Compound  Symmetry  Case  Theory  Remark  Result  observed
monoclinic PtP2  No. 15  lattice fixed to that of NiP2  HSEsol  -  computed lowest direct bandgap 0.552 eV  -
orthorhombic AlCl3  No. 63  -  DFT (PBEsol)  doubtful: it includes the strain energy of another functional's geometry  ΔE_f -1.46 eV per atom  AlCl3 (CrCl3 type): formation enthalpy = -704 kJ/mol (298 K)
NbW2Si6  C222  +3% uniaxial strain along [100]  DFT-LDA  -  electronic density of states near the Fermi level (within about 0.2 eV) 0.252 states/eV per atom  -
trigonal ScAlP2  No. 156  lattice fixed to that of GaAlP2  GW (G₀W₀@PBE)  -  computed lowest direct bandgap 2.570 eV  -
monoclinic WZr3SeTe7  No. 6  -  DFT-LDA  -  electronic density of states near the Fermi level (within about 0.4 eV) 0.574 states/eV per atom  -
cubic AuPb4  No. 227  -  DFT (PBEsol)  -  electronic density of states near the Fermi level (within about 0.2 eV) 0.529 states/eV per atom; total energy with respect to the Ccce structure 280.1 meV atom⁻¹  -
orthorhombic CsCdClI2  No. 47  ε_biax = +1% in the (010) plane, all other strains zero  DFT (PBE)  -  elastic strain energy 0.709 meV atom⁻¹; average of the two in-plane principal stresses (tension taken as positive) 0.370 GPa  -
tetragonal Ba3TaTi2O9  No. 123  -  r2SCAN meta-GGA  -  ΔE_f -3.40 eV per atom  -
tetragonal RuCuAl4  No. 123  at 2.5 GPa  PET-OMat-S (machine-learned potential)  -  average volume per atom 16.4 Å^3/atom  -
trigonal Sc2InN3  No. 164  biaxially strained by -1% in the (10-10) plane  DFT (PBEsol)  -  orientationally averaged effective hole mass (harmonic average) 0.412 mₑ; elastic strain energy 3.203 meV atom⁻¹; average of the two in-plane principal stresses (tension taken as positive) -4.545 GPa  -
tetragonal Mg2PbP2  No. 115  -  DFT-LDA  -  electronic density of states near the Fermi level (within about 0.2 eV) 0.450 states/eV per atom; elastic stiffness c11 90.71 GPa; elastic stiffness c12 50.21 GPa; elastic stiffness c13 37.70 GPa; elastic stiffness c33 130.0 GPa; elastic stiffness c44 -2.23 GPa  -
B2 CoFe  Pm-3m  -  DFT (PBE)  doubtful  electronic density of states near the Fermi level (within about 0.2 eV) 0.719 states/eV per atom; spin polarisation near the Fermi level -61.63 %  -
trigonal EuSnN2  No. 156  biaxially strained by -0.8% in the (0001) plane  r2SCAN meta-GGA  -  mean Fermi speed 1.441 10⁵ m/s; largest local magnetic moment (spin contribution) 6.284 Bohr magnetons  -
orthorhombic ordered Sn0.25Ge0.5Si0.25O2  No. 47  +1% uniaxial strain parallel to [010]  rigid-ion Morse (force field)  -  elastic strain energy 1.134 meV atom⁻¹; uniaxial normal stress (compression negative) 3.690 GPa  -
cubic NbRu2  No. 227  -  DFT (PBE)  -  electronic density of states near the Fermi level (within about 0.2 eV) 1.209 states/eV per atom  -
rhombohedral NbSbCl  No. 160  -  PBE+D3(BJ)  -  crystallographic density D_x 6.226 g/cm³; average nearest-neighbor distance ⟨d_NN⟩ 2.661 Å; a 3.166 Å; unit-cell parameter c 23.06 Å; average Sb-site bond length (3 nearest neighbors) 2.975 Å  -
2H-WTe2  -  biaxially strained by -4.5% in the (0001) plane  vdW-DF2  -  average volume per atom 27.9 Å^3/atom  -
tetragonal ordered Hf0.5Zr0.5O2  No. 115  biaxially strained by +1% in the (001) plane  SCAN  -  computed band gap 4.60 eV  -
trigonal VBr2  No. 164  -  PET-OMat-S+D3(BJ) (machine-learned potential)  not the ground state  G_VRH 17.60 GPa; VRH Young's modulus 43.28 GPa; elastic stiffness c11 75.46 GPa; elastic stiffness c12 18.31 GPa; elastic stiffness c13 10.55 GPa; elastic stiffness c33 32.61 GPa  -
trigonal ordered Sn0.25Ge0.375Si0.375  No. 156  -  PET-OMAD-S (machine-learned potential)  -  lowest zone-centre optic mode frequency (negative when imaginary) 39.65 cm^-1  -
nickeline (NiAs)  -  -  DFT-LDA  -  ΔE_f -0.25 eV per atom  formation enthalpy = -73.3 kJ/mol (298.15 K)
orthorhombic FeAg3  No. 25  -  PET-OMat-S (machine-learned potential)  -  ΔE_f 0.29 eV per atom  -
trigonal WReSSe3  No. 156  -  DFT (PBE)  doubtful: it includes the strain energy of another functional's geometry  ΔE_f -0.34 eV per atom  -
CrCo2Al  Fm-3m  +1.6% biaxial strain in the (001) plane  DFT (PBEsol)  -  electronic density of states near the Fermi level (within about 0.2 eV) 0.978 states/eV per atom; mean Fermi speed 1.247 10⁵ m/s; spin polarisation near the Fermi level 99.28 %; largest local magnetic moment (spin contribution) 1.526 Bohr magnetons; elastic strain energy 4.173 meV atom⁻¹; average of the two in-plane principal stresses (tension taken as positive) 3.611 GPa  -
rhombohedral PtNi4Si10  No. 166  -  DFT (PBEsol)  -  ΔE_f -0.44 eV per atom  -
AlTaO4  P-4m2  at 16 GPa  r²SCANh  -  computed lowest direct bandgap 4.435 eV  -
tetragonal AuTlTe2  No. 119  -  PET-MAD-S 1.6 (machine-learned potential)  -  elastic stiffness c11 25.64 GPa; elastic stiffness c12 32.38 GPa; elastic stiffness c13 31.30 GPa; elastic stiffness c33 48.77 GPa; elastic stiffness c44 12.82 GPa  -
hexagonal NbMoS4  No. 187  -  WC  -  total density of states (TDOS) at E_F 0.430 states/eV per atom  -
cubic Sr3PbF8  No. 221  -  BLYP  -  average volume per atom 17.5 Å^3/atom  -
WMo3  C2/m  -0.5% biaxial strain in the (010) plane  DFT (PBEsol)  -  electronic density of states near the Fermi level (within about 0.2 eV) 0.562 states/eV per atom; elastic strain energy 1.368 meV atom⁻¹; average of the two in-plane principal stresses (tension taken as positive) -2.511 GPa  -
trigonal ordered Si0.5Ge0.5  No. 156  biaxially strained by +3% in the (11-20) plane  HSE06 hybrid DFT  -  computed band gap 0.64 eV  Si0.5Ge0.5 (alloy, amorphous): optical gap = 1.43 eV (film, hydrogenated a-Si,Ge:H, about 50 at.% Ge, magnetron sputtered, Tauc plot)
orthorhombic ScInAlN3  No. 44  -  DFT (PBE)  -  lowest zone-centre optic mode frequency (negative when imaginary) -155.0 cm^-1  -